Relaxed structures from a DFT study of Si at the Σ5 (001) twist grain boundary in bcc W

They can include metastable forms and reference structures, such as a clean host or a free molecule. Learned potentials proposed many of the starting structures, and made any amorphous part.

A periodic cell (SiW163), relaxed in r2SCAN with the first 22 atoms held:
164
Lattice="10.0212 0 0 0 10.0212 0 -1.0159 -0.998 26.5271" pbc="T T T"
W 3.924 2.61 0.395
W 0.101 4.39 0.409
W 8.935 7.621 0.395
W 5.112 9.401 0.409
W 9.522 1.002 0.873
W 6.596 2.073 0.872
W 7.433 4.943 0.87
W 4.511 6.012 0.873
W 1.586 7.083 0.872
W 2.423 9.953 0.87
W 2.142 -0.534 24.976
W 4.859 0.544 24.971
W 7.153 4.476 24.976
W -0.151 5.555 24.971
W 7.72 1.461 25.263
W 4.296 3.554 25.27
W 2.71 6.471 25.263
W -0.715 8.565 25.27
W 0.426 1.285 25.908
W 1.564 3.733 25.905
W 5.436 6.295 25.908
W 6.575 8.744 25.905
W 7.509 -0.054 2.287
W 1.519 2.052 2.288
W 2.499 4.958 2.289
W 6.529 7.062 2.291
W 4.513 1 2.438
W 8.55 3.014 2.366
W 5.489 3.998 2.369
W 9.524 6.011 2.44
W 3.539 8.024 2.365
W 0.478 9.008 2.369
W 2.493 0 3.948
W 9.528 1.001 3.937
W 6.539 1.996 3.947
W 3.51 3.002 3.895
W 0.512 4.009 3.888
W 7.503 5.012 3.949
W 4.518 6.013 3.937
W 1.528 7.006 3.948
W 8.522 8.012 3.898
W 5.523 9.018 3.888
W 7.528 -0.012 5.495
W 4.516 0.999 5.535
W 1.509 2.007 5.505
W 8.527 3.003 5.509
W 5.518 4.009 5.512
W 2.518 5.001 5.499
W 9.528 6.009 5.542
W 6.52 7.017 5.511
W 3.517 8.012 5.508
W 0.505 9.015 5.513
W 2.511 0.001 7.101
W 9.535 0.994 7.088
W 6.526 2.002 7.086
W 3.519 3 7.082
W 0.513 4.006 7.064
W 7.524 5.014 7.107
W 4.525 6.01 7.089
W 1.511 7.011 7.096
W 8.53 8.004 7.095
W 5.525 9.014 7.062
W 7.548 -0.01 8.651
W 4.515 0.994 8.697
W 1.513 2 8.691
W 8.512 3.007 8.654
W 5.521 4.001 8.665
W 2.541 5.001 8.66
W 9.532 6.003 8.72
W 6.533 7.009 8.711
W 3.503 8.012 8.653
W 0.507 9.01 8.664
W 9.574 1.006 10.238
W 6.503 1.98 10.214
W 0.511 3.999 10.166
W 4.562 6.026 10.24
W 1.497 6.991 10.248
W 5.516 9.032 10.161
W 2.532 0.051 10.298
W 3.505 2.944 10.273
W 7.547 5.034 10.32
W 8.523 7.96 10.311
W 7.614 0.052 11.726
W 8.432 2.887 11.749
W 5.504 3.954 11.719
W 2.642 5.036 11.746
W 3.439 7.962 11.733
W 0.536 9.022 11.733
W 1.126 2.461 12.229
W -0.131 5.64 12.159
W 4.972 0.631 12.265
W 6.091 7.49 12.255
Si 3.572 2.832 13.101
W 2.478 0.37 13.168
W 7.407 5.288 13.206
W 8.602 7.725 13.215
W 4.623 5.499 13.737
W 1.313 7.559 13.844
W -0.27 0.462 13.854
W 6.114 2.62 13.982
W 6.877 -0.456 14.159
W 9.118 3.49 14.156
W 1.862 4.528 14.153
W 4.137 8.514 14.159
W -0.116 5.625 15.517
W 6.101 7.405 15.517
W 1.969 -0.517 15.645
W 4.925 0.588 15.583
W 1.039 2.417 15.565
W 3.993 3.539 15.632
W 7.99 1.518 15.658
W 6.96 4.491 15.675
W 2.985 6.523 15.677
W 9.039 8.577 15.671
W 6.969 -0.495 17.195
W -0.018 0.516 17.189
W 2.985 1.515 17.184
W 5.984 2.509 17.198
W 9.025 3.52 17.198
W 1.956 4.511 17.187
W 4.978 5.519 17.171
W 8 6.527 17.201
W 0.99 7.52 17.18
W 4.015 8.531 17.198
W 1.992 -0.497 18.781
W 4.986 0.509 18.771
W 7.994 1.514 18.777
W 0.984 2.51 18.771
W 3.984 3.516 18.775
W 6.998 4.515 18.784
W -0.022 5.521 18.758
W 2.987 6.522 18.78
W 5.998 7.52 18.763
W 9.002 8.529 18.783
W 6.995 -0.492 20.341
W -0.014 0.504 20.342
W 5.997 2.512 20.343
W 1.984 4.52 20.341
W 4.996 5.515 20.334
W 0.989 7.521 20.338
W 2.988 1.513 20.359
W 9.009 3.515 20.362
W 7.998 6.524 20.362
W 3.999 8.523 20.364
W 2.022 -0.49 21.937
W 4.968 0.5 21.933
W 8.002 1.521 21.932
W 0.987 2.51 21.93
W 3.994 3.503 21.933
W 7.033 4.521 21.938
W -0.043 5.513 21.928
W 2.991 6.531 21.933
W 5.997 7.518 21.925
W 9.005 8.514 21.935
W 6.002 2.511 23.442
W 0.991 7.521 23.44
W 7.035 -0.448 23.451
W -0.044 0.457 23.453
W 2.025 4.563 23.452
W 4.965 5.467 23.45
W 2.891 1.618 23.601
W 9.111 3.403 23.599
W 7.9 6.628 23.603
W 4.101 8.413 23.602

A periodic cell (SiW163), relaxed in r2SCAN with the first 22 atoms held:
164
Lattice="10.0212 0 0 0 10.0212 0 -1.0159 -0.998 26.5271" pbc="T T T"
W 3.924 2.61 0.395
W 0.101 4.39 0.409
W 8.935 7.621 0.395
W 5.112 9.401 0.409
W 9.522 1.002 0.873
W 6.596 2.073 0.872
W 7.433 4.943 0.87
W 4.511 6.012 0.873
W 1.586 7.083 0.872
W 2.423 9.953 0.87
W 2.142 -0.534 24.976
W 4.859 0.544 24.971
W 7.153 4.476 24.976
W -0.151 5.555 24.971
W 7.72 1.461 25.263
W 4.296 3.554 25.27
W 2.71 6.471 25.263
W -0.715 8.565 25.27
W 0.426 1.285 25.908
W 1.564 3.733 25.905
W 5.436 6.295 25.908
W 6.575 8.744 25.905
W 7.502 -0.051 2.288
W 1.512 2.054 2.288
W 2.492 4.959 2.288
W 6.522 7.065 2.292
W 4.506 1.001 2.438
W 8.543 3.015 2.366
W 5.483 3.999 2.369
W 9.517 6.012 2.44
W 3.532 8.025 2.367
W 0.472 9.009 2.368
W 2.48 0.003 3.947
W 9.515 1.003 3.936
W 6.527 1.999 3.948
W 3.499 3.005 3.896
W 0.501 4.012 3.889
W 7.49 5.015 3.95
W 4.505 6.015 3.938
W 1.516 7.009 3.949
W 8.51 8.015 3.898
W 5.511 9.021 3.889
W 7.513 -0.006 5.497
W 4.502 1.004 5.536
W 1.494 2.013 5.505
W 8.511 3.009 5.508
W 5.501 4.014 5.514
W 2.502 5.005 5.496
W 9.511 6.015 5.542
W 6.505 7.024 5.512
W 3.501 8.018 5.511
W 0.488 9.02 5.512
W 2.491 0.004 7.095
W 9.511 1 7.082
W 6.502 2.008 7.093
W 3.5 3.004 7.088
W 0.49 4.011 7.063
W 7.502 5.022 7.109
W 4.505 6.013 7.092
W 1.491 7.014 7.094
W 8.508 8.011 7.096
W 5.503 9.019 7.064
W 7.524 0 8.656
W 4.498 1.005 8.701
W 1.496 2.009 8.687
W 8.487 3.017 8.652
W 5.503 4.012 8.665
W 2.512 5.015 8.653
W 9.5 6.016 8.723
W 6.501 7.023 8.712
W 3.474 8.027 8.659
W 0.489 9.02 8.665
W 9.531 1.023 10.213
W 6.46 1.999 10.242
W 0.498 3.995 10.162
W 4.514 6.036 10.248
W 1.453 7 10.241
W 5.502 9.028 10.166
W 2.504 0.061 10.275
W 3.477 2.954 10.296
W 7.508 5.066 10.313
W 8.486 7.99 10.32
W 8.425 2.952 11.723
W 5.473 4 11.734
W 2.578 5.058 11.735
W 3.373 7.992 11.744
W 0.505 9.064 11.72
W 7.604 0.117 11.751
W 4.878 0.554 12.224
W -0.102 5.581 12.216
W 6.128 7.4 12.174
W 1.028 2.384 12.275
Si 2.432 0.172 13.099
W 3.521 2.635 13.173
W 7.422 5.303 13.215
W 8.612 7.741 13.212
W 1.379 7.537 13.749
W 4.677 5.474 13.832
W 6.265 2.55 13.862
W -0.121 0.391 13.971
W 1.855 4.521 14.149
W 6.901 -0.478 14.155
W 9.144 3.471 14.161
W 4.14 8.501 14.159
W -0.101 5.631 15.514
W 6.12 7.406 15.515
W 2.008 -0.526 15.631
W 4.962 0.596 15.566
W 1.076 2.427 15.58
W 4.031 3.532 15.644
W 8.032 1.496 15.658
W 6.981 4.459 15.671
W 3.017 6.509 15.677
W 9.062 8.548 15.676
W 6.992 -0.506 17.191
W 0.018 0.503 17.195
W 3.017 1.501 17.183
W 6.019 2.496 17.191
W 9.049 3.508 17.2
W 1.981 4.504 17.188
W 5.011 5.513 17.18
W 8.023 6.51 17.202
W 1.025 7.516 17.172
W 4.041 8.524 17.194
W 2.019 -0.503 18.775
W 5.012 0.502 18.769
W 8.024 1.502 18.778
W 1.01 2.504 18.771
W 4.011 3.509 18.78
W 7.021 4.504 18.783
W -0.002 5.513 18.76
W 3.01 6.514 18.78
W 6.018 7.512 18.758
W 9.026 8.52 18.782
W 7.013 -0.499 20.34
W 0.006 0.498 20.343
W 6.016 2.505 20.341
W 2.001 4.514 20.342
W 5.014 5.509 20.338
W 1.007 7.516 20.334
W 3.005 1.506 20.358
W 9.027 3.508 20.362
W 8.016 6.516 20.361
W 4.016 8.517 20.363
W 2.037 -0.494 21.935
W 4.983 0.496 21.932
W 8.016 1.516 21.932
W 1.001 2.507 21.931
W 4.008 3.498 21.933
W 7.048 4.515 21.938
W -0.027 5.51 21.928
W 3.006 6.528 21.933
W 6.012 7.515 21.923
W 9.018 8.508 21.933
W 6.01 2.507 23.442
W 1 7.519 23.439
W 7.044 -0.452 23.45
W -0.035 0.453 23.452
W 2.035 4.561 23.453
W 4.975 5.464 23.451
W 2.899 1.613 23.598
W -0.903 3.401 23.601
W 7.908 6.627 23.602
W 4.109 8.409 23.603

A periodic cell (SiW163), relaxed in r2SCAN with the first 22 atoms held:
164
Lattice="10.0212 0 0 0 10.0212 0 -1.0159 -0.998 26.5271" pbc="T T T"
W 3.924 2.61 0.395
W 0.101 4.39 0.409
W 8.935 7.621 0.395
W 5.112 9.401 0.409
W 9.522 1.002 0.873
W 6.596 2.073 0.872
W 7.433 4.943 0.87
W 4.511 6.012 0.873
W 1.586 7.083 0.872
W 2.423 9.953 0.87
W 2.142 -0.534 24.976
W 4.859 0.544 24.971
W 7.153 4.476 24.976
W -0.151 5.555 24.971
W 7.72 1.461 25.263
W 4.296 3.554 25.27
W 2.71 6.471 25.263
W -0.715 8.565 25.27
W 0.426 1.285 25.908
W 1.564 3.733 25.905
W 5.436 6.295 25.908
W 6.575 8.744 25.905
W 7.51 -0.049 2.29
W 1.521 2.057 2.291
W 2.5 4.962 2.289
W 6.531 7.068 2.287
W 4.516 1.006 2.439
W 8.55 3.019 2.366
W 5.49 4.003 2.369
W 9.526 6.016 2.44
W 3.539 8.03 2.368
W 0.478 9.013 2.369
W 2.494 0.01 3.947
W 9.531 1.011 3.938
W 3.511 3.011 3.901
W 0.513 4.017 3.889
W 7.504 5.021 3.95
W 4.519 6.022 3.937
W 8.522 8.021 3.9
W 5.524 9.028 3.888
W 6.54 2.006 3.951
W 1.529 7.016 3.951
W 7.53 0.002 5.499
W 4.518 1.014 5.538
W 1.51 2.022 5.511
W 8.529 3.016 5.51
W 5.518 4.02 5.515
W 2.521 5.013 5.497
W 9.532 6.021 5.542
W 6.523 7.03 5.506
W 3.518 8.028 5.519
W 0.509 9.032 5.513
W 2.51 0.022 7.093
W 9.536 1.015 7.09
W 6.526 2.015 7.098
W 3.521 3.015 7.098
W 0.515 4.024 7.066
W 7.524 5.027 7.105
W 4.524 6.021 7.084
W 1.514 7.027 7.099
W 8.532 8.022 7.096
W 5.526 9.033 7.056
W 7.55 0.009 8.653
W 4.521 1.023 8.709
W 1.513 2.028 8.7
W 8.513 3.024 8.655
W 5.522 4.024 8.663
W 2.542 5.028 8.655
W 9.533 6.023 8.715
W 6.533 7.025 8.69
W 3.506 8.05 8.675
W 0.509 9.029 8.661
W 5.544 9.027 10.148
W 9.559 1.021 10.242
W 6.495 2.008 10.249
W 0.53 4.039 10.17
W 4.54 6.077 10.231
W 2.53 0.074 10.279
W 3.502 2.981 10.326
W 7.545 5.074 10.303
W 1.528 7.035 10.26
W 8.522 7.973 10.317
W 7.611 0.057 11.739
W 8.461 2.952 11.723
W 5.519 4.038 11.729
W 2.633 5.084 11.744
Si 3.436 8.099 11.664
W 0.515 9.019 11.726
W 4.839 0.61 12.123
W -0.119 5.712 12.156
W 5.97 7.385 12.222
W 1.076 2.485 12.267
W 2.404 0.258 13.184
W 3.585 2.701 13.226
W 7.455 5.294 13.206
W 8.501 7.751 13.207
W -0.354 0.469 13.828
W 6.355 2.499 13.765
W 1.159 7.587 13.906
W 4.793 5.346 13.982
W 6.803 -0.458 14.136
W 1.85 4.537 14.143
W 4.099 8.408 14.101
W 9.152 3.469 14.169
W 4.853 0.581 15.493
W 1.093 2.374 15.521
W -0.119 5.628 15.509
W 6.072 7.396 15.509
W 2.981 6.492 15.64
W 1.94 -0.56 15.665
W 7.989 1.492 15.688
W 4.017 3.512 15.696
W 6.969 4.444 15.673
W 9.007 8.566 15.668
W 6.953 -0.516 17.178
W -0.024 0.5 17.186
W 2.985 1.479 17.2
W 5.997 2.477 17.191
W 9.031 3.504 17.192
W 1.953 4.496 17.186
W 4.989 5.505 17.194
W 7.992 6.506 17.195
W 0.981 7.498 17.183
W 4.009 8.502 17.175
W 1.989 -0.52 18.78
W 4.983 0.487 18.756
W 7.997 1.495 18.784
W 0.987 2.493 18.761
W 3.988 3.498 18.786
W 7.002 4.495 18.782
W -0.026 5.506 18.756
W 2.985 6.504 18.77
W 5.993 7.503 18.756
W 8.995 8.513 18.778
W 6.991 -0.506 20.336
W -0.016 0.491 20.337
W 5.996 2.495 20.338
W 1.981 4.507 20.338
W 4.995 5.501 20.341
W 0.985 7.508 20.337
W 2.985 1.497 20.361
W 9.008 3.501 20.36
W 7.996 6.51 20.358
W 3.996 8.508 20.356
W 2.022 -0.503 21.934
W 4.967 0.491 21.928
W 8.003 1.511 21.932
W 0.987 2.499 21.925
W 3.994 3.492 21.934
W 7.033 4.51 21.935
W -0.043 5.502 21.928
W 2.992 6.521 21.928
W 5.997 7.511 21.923
W 9.004 8.504 21.932
W 7.036 -0.453 23.45
W 6.002 2.505 23.44
W 2.025 4.556 23.45
W 0.991 7.515 23.44
W -0.043 0.45 23.45
W 4.967 5.462 23.451
W 2.889 1.613 23.601
W 9.111 3.398 23.599
W 7.9 6.624 23.601
W 4.099 8.409 23.598

A periodic cell (SiW163), relaxed in r2SCAN with the first 22 atoms held:
164
Lattice="10.0212 0 0 0 10.0212 0 -1.0159 -0.998 26.5271" pbc="T T T"
W 3.924 2.61 0.395
W 0.101 4.39 0.409
W 8.935 7.621 0.395
W 5.112 9.401 0.409
W 9.522 1.002 0.873
W 6.596 2.073 0.872
W 7.433 4.943 0.87
W 4.511 6.012 0.873
W 1.586 7.083 0.872
W 2.423 9.953 0.87
W 2.142 -0.534 24.976
W 4.859 0.544 24.971
W 7.153 4.476 24.976
W -0.151 5.555 24.971
W 7.72 1.461 25.263
W 4.296 3.554 25.27
W 2.71 6.471 25.263
W -0.715 8.565 25.27
W 0.426 1.285 25.908
W 1.564 3.733 25.905
W 5.436 6.295 25.908
W 6.575 8.744 25.905
W 7.509 -0.077 2.282
W 1.52 2.028 2.293
W 2.499 4.934 2.284
W 6.529 7.042 2.29
W 4.513 0.978 2.438
W 8.55 2.993 2.364
W 5.488 3.976 2.364
W 9.524 5.989 2.436
W 3.54 8.006 2.364
W 0.479 8.988 2.367
W 9.526 0.96 3.937
W 6.54 1.954 3.943
W 3.511 2.962 3.898
W 0.515 3.97 3.888
W 7.505 4.969 3.944
W 4.514 5.971 3.934
W 1.529 6.966 3.946
W 8.522 7.975 3.895
W 5.524 8.982 3.889
W 2.493 -0.041 3.95
W 7.529 -0.066 5.496
W 4.518 0.942 5.54
W 1.511 1.952 5.506
W 8.531 2.943 5.506
W 5.517 3.949 5.504
W 2.519 4.944 5.497
W 9.534 5.954 5.53
W 6.522 6.963 5.497
W 3.521 7.958 5.508
W 0.51 8.964 5.513
W 2.515 -0.075 7.101
W 9.536 0.924 7.093
W 6.523 1.924 7.085
W 3.517 2.924 7.091
W 0.519 3.933 7.059
W 7.53 4.931 7.076
W 4.527 5.936 7.08
W 1.522 6.942 7.096
W 8.535 7.935 7.083
W 5.526 8.943 7.069
W 5.515 3.913 8.644
W 7.552 -0.099 8.66
W 4.522 0.897 8.718
W 1.516 1.911 8.691
W 8.518 2.922 8.65
W 2.553 4.929 8.66
W 9.533 5.923 8.691
W 6.537 6.912 8.661
W 3.52 7.933 8.657
W 0.503 8.93 8.67
W 6.497 1.878 10.211
W 0.514 3.929 10.158
W 7.55 4.908 10.238
W 4.604 5.934 10.235
W 1.505 6.912 10.243
W 5.541 8.893 10.193
W 2.535 -0.086 10.297
W 9.566 0.926 10.27
W 3.477 2.828 10.32
W 8.497 7.821 10.303
W 7.578 -0.07 11.719
W 5.481 3.848 11.683
W 2.626 4.999 11.719
W 3.496 7.895 11.742
W 0.471 8.865 11.72
W 8.403 2.856 11.753
W -0.194 5.64 12.137
W 4.868 0.644 12.195
W 0.984 2.629 12.412
Si 5.981 7.782 12.62
W 7.245 5.441 12.995
W 2.324 0.339 13.089
W 3.529 2.755 13.279
W 8.503 7.78 13.285
W 4.617 5.606 13.695
W -0.327 0.524 13.772
W 6.216 2.669 13.945
W 1.22 7.613 13.923
W 9.056 3.634 14.148
W 6.828 -0.275 14.204
W 1.836 4.665 14.168
W 4.051 8.623 14.188
W 1.045 2.515 15.534
W 6.068 7.547 15.527
W 1.931 -0.419 15.647
W 4.869 0.727 15.57
W 6.967 4.623 15.608
W -0.117 5.714 15.56
W 8.002 1.629 15.674
W 4.02 3.673 15.68
W 2.983 6.612 15.686
W 9.021 8.668 15.684
W 6.96 -0.401 17.197
W -0.024 0.611 17.183
W 2.974 1.609 17.201
W 5.997 2.609 17.193
W 9.017 3.615 17.203
W 1.949 4.599 17.195
W 4.992 5.624 17.179
W 7.992 6.616 17.194
W 0.983 7.607 17.198
W 4.003 8.62 17.204
W 1.982 -0.421 18.784
W 4.979 0.588 18.768
W 7.99 1.588 18.782
W 0.977 2.585 18.769
W 3.985 3.593 18.786
W 6.996 4.593 18.777
W -0.032 5.595 18.768
W 2.98 6.596 18.786
W 5.989 7.597 18.762
W 8.992 8.602 18.786
W 6.988 -0.431 20.342
W -0.02 0.564 20.34
W 5.994 2.573 20.342
W 1.978 4.578 20.343
W 4.992 5.576 20.34
W 0.984 7.582 20.345
W 2.982 1.571 20.362
W 9.002 3.572 20.369
W 7.992 6.583 20.36
W 3.993 8.583 20.366
W 2.015 -0.444 21.94
W 4.96 0.549 21.93
W 7.997 1.563 21.932
W 0.985 2.553 21.928
W 3.99 3.545 21.938
W 7.025 4.568 21.939
W -0.051 5.559 21.931
W 2.988 6.574 21.932
W 5.996 7.564 21.926
W 8.999 8.555 21.937
W 7.029 -0.421 23.45
W 6.001 2.536 23.442
W 0.99 7.546 23.443
W -0.051 0.483 23.454
W 2.019 4.59 23.451
W 4.96 5.495 23.455
W 2.889 1.642 23.608
W 9.111 3.424 23.601
W 7.9 6.652 23.607
W 4.1 8.435 23.599

A periodic cell (SiW163), relaxed in r2SCAN with the first 22 atoms held:
164
Lattice="10.0212 0 0 0 10.0212 0 -1.0159 -0.998 26.5271" pbc="T T T"
W 3.924 2.61 0.395
W 0.101 4.39 0.409
W 8.935 7.621 0.395
W 5.112 9.401 0.409
W 9.522 1.002 0.873
W 6.596 2.073 0.872
W 7.433 4.943 0.87
W 4.511 6.012 0.873
W 1.586 7.083 0.872
W 2.423 9.953 0.87
W 2.142 -0.534 24.976
W 4.859 0.544 24.971
W 7.153 4.476 24.976
W -0.151 5.555 24.971
W 7.72 1.461 25.263
W 4.296 3.554 25.27
W 2.71 6.471 25.263
W -0.715 8.565 25.27
W 0.426 1.285 25.908
W 1.564 3.733 25.905
W 5.436 6.295 25.908
W 6.575 8.744 25.905
W 7.501 -0.055 2.29
W 1.51 2.049 2.292
W 2.491 4.954 2.286
W 6.52 7.06 2.29
W 4.503 0.997 2.438
W 8.543 3.011 2.366
W 5.482 3.994 2.369
W 9.514 6.008 2.44
W 3.532 8.021 2.367
W 0.47 9.005 2.366
W 9.513 0.995 3.939
W 6.525 1.99 3.948
W 3.497 2.997 3.899
W 0.499 4.003 3.89
W 4.503 6.006 3.938
W 1.513 7.002 3.949
W 8.507 8.008 3.896
W 5.51 9.014 3.888
W 2.478 -0.005 3.95
W 7.489 5.005 3.952
W 7.51 -0.018 5.507
W 4.497 0.995 5.536
W 1.489 2.003 5.512
W 8.508 2.996 5.509
W 5.498 4 5.516
W 2.499 4.994 5.496
W 9.51 6.003 5.54
W 6.503 7.01 5.507
W 3.498 8.007 5.511
W 0.486 9.011 5.512
W 2.486 -0.003 7.109
W 9.511 0.988 7.094
W 6.5 1.995 7.088
W 3.495 2.991 7.092
W 0.489 3.993 7.066
W 7.499 5.004 7.11
W 4.498 6.001 7.093
W 1.488 7.002 7.094
W 8.509 7.996 7.081
W 5.498 9.005 7.055
W 7.516 -0.029 8.675
W 4.485 0.994 8.699
W 1.486 1.995 8.705
W 8.481 2.993 8.654
W 5.496 3.993 8.662
W 2.51 4.998 8.654
W 9.506 5.99 8.709
W 6.499 6.996 8.698
W 3.473 8.012 8.653
W 0.488 9.007 8.66
W 5.477 9.013 10.146
W 6.478 1.943 10.232
W 0.471 3.98 10.168
W 4.526 6.012 10.247
W 1.461 6.998 10.244
W 2.497 0.048 10.32
W 9.492 0.984 10.257
W 3.473 2.946 10.301
W 7.517 5.038 10.328
W 8.488 7.947 10.279
Si 7.583 -0.077 11.664
W 8.388 2.933 11.741
W 5.499 3.978 11.729
W 2.562 5.067 11.725
W 3.411 7.96 11.736
W 0.481 9.021 11.725
W 6.168 7.433 12.141
W 5.039 0.633 12.217
W 1.098 2.329 12.176
W -0.089 5.544 12.255
W 2.505 0.266 13.208
W 3.555 2.721 13.201
W 7.422 5.32 13.224
W 8.609 7.76 13.182
W 4.648 5.524 13.754
W 1.338 7.553 13.837
W -0.178 0.434 13.901
W 6.208 2.675 13.987
W 6.91 -0.387 14.099
W 9.155 3.486 14.149
W 4.205 8.477 14.14
W 1.858 4.548 14.164
W 4.939 0.625 15.511
W 1.106 2.394 15.508
W -0.102 5.647 15.522
W 6.157 7.44 15.492
W 8.027 1.53 15.641
W 2.002 -0.543 15.668
W 4.039 3.577 15.673
W 6.993 4.513 15.695
W 3.02 6.528 15.688
W 9.069 8.584 15.665
W 6.996 -0.48 17.169
W 0.008 0.522 17.182
W 3.019 1.518 17.195
W 6.021 2.516 17.196
W 9.052 3.527 17.194
W 1.975 4.518 17.184
W 5.014 5.543 17.19
W 8.026 6.545 17.2
W 1.014 7.52 17.186
W 4.053 8.537 17.186
W 2.017 -0.491 18.779
W 5.013 0.518 18.755
W 8.021 1.52 18.77
W 1.01 2.515 18.757
W 4.01 3.526 18.782
W 7.024 4.524 18.787
W -0.002 5.528 18.761
W 3.009 6.529 18.784
W 6.023 7.534 18.757
W 9.023 8.541 18.779
W 7.013 -0.482 20.336
W 0.005 0.511 20.338
W 6.017 2.518 20.34
W 2.001 4.524 20.338
W 5.015 5.524 20.338
W 1.008 7.528 20.336
W 3.007 1.517 20.358
W 9.028 3.518 20.359
W 8.017 6.531 20.361
W 4.018 8.531 20.359
W 2.037 -0.485 21.935
W 4.982 0.507 21.926
W 8.016 1.525 21.928
W 1.001 2.514 21.924
W 4.007 3.507 21.932
W 7.047 4.525 21.937
W -0.029 5.518 21.928
W 3.006 6.536 21.932
W 6.012 7.526 21.924
W 9.019 8.519 21.932
W 7.044 -0.445 23.45
W -0.037 0.46 23.45
W 6.01 2.513 23.44
W 0.999 7.524 23.44
W 2.034 4.566 23.45
W 4.975 5.47 23.451
W 2.898 1.62 23.601
W -0.902 3.405 23.6
W 7.908 6.631 23.602
W 4.109 8.416 23.6

A periodic cell (SiW163), relaxed in r2SCAN with the first 22 atoms held:
164
Lattice="10.0212 0 0 0 10.0212 0 -1.0159 -0.998 26.5271" pbc="T T T"
W 3.924 2.61 0.395
W 0.101 4.39 0.409
W 8.935 7.621 0.395
W 5.112 9.401 0.409
W 9.522 1.002 0.873
W 6.596 2.073 0.872
W 7.433 4.943 0.87
W 4.511 6.012 0.873
W 1.586 7.083 0.872
W 2.423 9.953 0.87
W 2.142 -0.534 24.976
W 4.859 0.544 24.971
W 7.153 4.476 24.976
W -0.151 5.555 24.971
W 7.72 1.461 25.263
W 4.296 3.554 25.27
W 2.71 6.471 25.263
W -0.715 8.565 25.27
W 0.426 1.285 25.908
W 1.564 3.733 25.905
W 5.436 6.295 25.908
W 6.575 8.744 25.905
W 7.501 -0.029 2.29
W 1.511 2.078 2.282
W 2.491 4.985 2.291
W 6.521 7.089 2.285
W 4.507 1.024 2.437
W 8.543 3.035 2.366
W 5.483 4.021 2.366
W 9.517 6.036 2.438
W 3.532 8.047 2.366
W 0.471 9.031 2.369
W 2.477 0.046 3.945
W 9.515 1.045 3.938
W 6.526 2.042 3.948
W 3.496 3.045 3.889
W 0.497 4.05 3.889
W 7.489 5.059 3.947
W 4.507 6.057 3.934
W 8.509 8.055 3.898
W 5.51 9.059 3.89
W 1.514 7.053 3.952
W 7.508 0.051 5.496
W 4.497 1.061 5.528
W 1.487 2.069 5.501
W 8.509 3.066 5.51
W 5.499 4.071 5.505
W 2.498 5.065 5.493
W 9.509 6.073 5.538
W 6.503 7.081 5.511
W 3.498 8.077 5.509
W 0.485 9.077 5.514
W 2.484 0.082 7.097
W 9.503 1.074 7.093
W 6.497 2.081 7.086
W 3.489 3.086 7.064
W 0.485 4.084 7.059
W 7.503 5.095 7.105
W 4.502 6.092 7.082
W 1.489 7.092 7.098
W 8.505 8.093 7.089
W 5.499 9.096 7.069
W 5.505 4.102 8.645
W 2.506 5.098 8.649
W 7.502 0.087 8.658
W 4.482 1.106 8.671
W 1.486 2.095 8.683
W 8.469 3.091 8.659
W 9.503 6.107 8.702
W 6.498 7.121 8.71
W 3.47 8.12 8.66
W 0.495 9.107 8.671
W 9.516 1.106 10.242
W 6.416 2.085 10.239
W 3.47 3.11 10.236
W 0.486 4.089 10.157
W 4.524 6.141 10.209
W 5.481 9.148 10.193
W 2.523 0.2 10.31
W 7.542 5.192 10.324
W 1.455 7.094 10.272
W 8.484 8.105 10.298
W 7.523 0.123 11.745
W 8.395 3.02 11.717
W 5.538 4.173 11.683
W 3.442 8.086 11.718
W 0.527 9.172 11.722
W 2.615 5.16 11.751
W 1.181 2.387 12.149
W 6.144 7.377 12.2
W 0.009 5.4 12.404
Si 5.034 0.236 12.618
W 3.768 2.574 12.989
W 8.688 7.68 13.091
W 2.511 0.238 13.286
W 7.486 5.263 13.281
W 6.392 2.416 13.696
W 1.316 7.497 13.781
W -0.228 0.406 13.923
W 4.789 5.352 13.936
W 1.957 4.385 14.144
W 9.177 3.355 14.171
W 4.186 8.295 14.207
W 6.962 9.417 14.186
W 4.946 0.473 15.53
W -0.054 5.505 15.536
W 1.108 2.307 15.557
W 4.045 3.399 15.605
W 6.145 7.294 15.569
W 9.082 8.441 15.648
W 8.028 1.409 15.686
W 6.991 4.348 15.679
W 3.01 6.392 15.675
W 1.993 9.374 15.684
W 7.006 -0.599 17.197
W 0.009 0.413 17.198
W 3.022 1.408 17.193
W 6.021 2.396 17.18
W 9.059 3.423 17.201
W 1.991 4.406 17.195
W 5.017 5.41 17.19
W 8.04 6.415 17.201
W 1.016 7.408 17.185
W 4.049 8.423 17.205
W 2.022 -0.581 18.786
W 5.019 0.423 18.762
W 8.027 1.428 18.787
W 1.018 2.425 18.768
W 4.018 3.428 18.774
W 7.029 4.427 18.785
W 0.01 5.435 18.768
W 3.018 6.435 18.784
W 6.029 7.433 18.769
W 9.033 8.442 18.783
W 7.019 -0.559 20.343
W 0.009 0.438 20.345
W 6.021 2.441 20.339
W 2.01 4.452 20.345
W 5.021 5.447 20.342
W 1.011 7.453 20.34
W 3.012 1.444 20.362
W 9.033 3.448 20.363
W 8.022 6.456 20.364
W 4.023 8.456 20.363
W 2.045 -0.542 21.937
W 4.99 0.449 21.931
W 8.021 1.473 21.936
W 1.004 2.461 21.927
W 4.013 3.454 21.931
W 7.055 4.468 21.937
W -0.02 5.459 21.934
W 3.012 6.484 21.936
W 6.014 7.471 21.927
W 9.024 8.464 21.933
W 6.012 2.482 23.442
W 4.982 5.436 23.45
W 1.001 7.492 23.441
W 7.051 -0.479 23.454
W -0.029 0.426 23.451
W 2.041 4.531 23.456
W 2.899 1.592 23.597
W -0.901 3.375 23.608
W 7.909 6.603 23.599
W 4.11 8.386 23.609
